According to HSEsol, the (11-20) Na5HCl4 surface in R-3m (film thickness 7.8 Å) has an ionization energy of 5.59 eV.